* adsorbate-free Si(001)-(2×1) strained biaxially by +3.0% in the surface plane, reaction Si2H6(g) → Si2H5* + H* (dissociative adsorption) at the two atoms of one dimer (bare Si and bare Si), surface cell area 2.51 nm²: r2SCAN+rVV10 Si-Si bond length of the newly formed bond in the product 2.34 Å, d_H-Si (new bond, final state) 1.49 Å